## α-cristobalite SiO$_2$ (101) with a trimethylsiloxy grafting density of 2.4 nm⁻² and a surface OH density of 2.4 nm⁻², C atom (in a molecule with no bond to the surface; bonded to 2 O and C) of intact adsorbed tBuCOOH, adsorbed at an areal density of 0.61/nm²
r2SCAN on r2SCAN+rVV10 geometries results
remark: one of several forms of this termination; at best metastable, as a reacted form is lower
net Bader charge of the carbon atom in the ground state: 1.57 e
atoms-in-molecules (AIM) charge on C with the core vacancy present and its charge counted: 0.46 e
ΔN$_{Bader}$ of the adsorbate (core-hole state minus ground state, overestimates charge transfer): 0.09

## an extra Li atom in amorphous Ta50C25N25, relaxed from the largest voids, mean over sites
r2SCAN results
remark: this method missed its lab check; a learned potential made the glass; other atoms move most in some hops; the glass settled further at some sites; single hops understate the barrier to diffusion
minimum migration energy for one hop: 1.81 eV
E$_{sol}$ at the saddle point of the easiest hop, referenced to bulk Li: 1.28 eV

## Mn(C$_2$H$_5$O$_7$P$_2$)(H$_2$O)$_4$⁻ (aq), octahedral, sextet, ligand bound by 2 phosphoryl O, protonated at alcohol O and phosphoryl O; ligand, in any protonation state: 1-hydroxyethane-1,1-diphosphonate
B3LYP-D4/C-PCM with no outer waters results
highest harmonic frequency: 3832 1/cm

## β-Si3N4(0001) with 6.0 NH2 and 6.0 NH per nm², reaction N-AlEt2* + NH3 + NH3 → N-AlEt(NH2)* + C2H6 + NH3 (co-reactant's ligand exchange; following N-H* + AlEt3 → N-AlEt2* + C2H6; the grafted Al is bonded to one N and two NH2 of the surface), 1.50 nm² cell
transition-state theory on HSE06-D3(BJ)//r2SCAN+rVV10 with a ωB97M-V cluster correction results
remark: r2SCAN+rVV10 missed its lab check on barriers; other bonds change too
base-10 logarithm of the forward reaction rate constant (s⁻¹) from the adsorbed complex at 100 °C: -6.2
base-10 logarithm of the forward reaction rate constant (s⁻¹) from the adsorbed complex at 200 °C: -2.3
base-10 logarithm of the forward reaction rate constant (s⁻¹) from the adsorbed complex at 300 °C: 0.2
base-10 logarithm of the forward reaction rate constant (s⁻¹) from the adsorbed complex at 400 °C: 2.0